According to PBE, Ag₂CuNi (space group P4/mmm) (at 16 GPa) has an electronic DOS in a window of about ±0.2 eV centered on the Fermi energy of 0.491 states/eV per atom. According to MACE-MPA-0 (machine-learned potential), AuIn2Sn2 (space group Aea2) (+4.5% biaxial strain in the (001) plane, other dimensions held) has an energy difference ΔE with respect to the unstrained lattice of 26.41 meV atom⁻¹ and an average in-plane normal stress (+ tensile, − compressive) of 3.165 GPa. At the PBEsol level, chalcopyrite MgSiN₂ shows a V/N of 11 Å3/atom. At the vdW-DF2 level, t-Te (remark: doubtful: it relaxed to a cell whose proportions differ from the given one's by over 8%) shows a minimum optical phonon frequency ω_min at the Γ point (imaginary modes negative) of 82.51 cm⁻¹. At the GFN1-xTB (tight binding) level, HfSi₅N₈ (space group F4̄3m) (remark: doubtful) shows a reciprocal of the direction-averaged inverse hole effective mass of 5.929 m0. According to PBE, CuCdZn₂O₄ (space group P3m1) has a magnetic moment per atom of 0.1 μB per atom. According to PBE, TiGeO4 (space group Cmmm) (-0.8% biaxial strain in the (001) plane) has a longest Ti bond length in the first coordination shell of 1.994 Å and an εzz (z normal to the (001) plane) of 0.482 %. According to MACE-MPA-0 (machine-learned potential), TiVGe₂Si₂ (space group C2) has a V/N of 14 Å3/atom.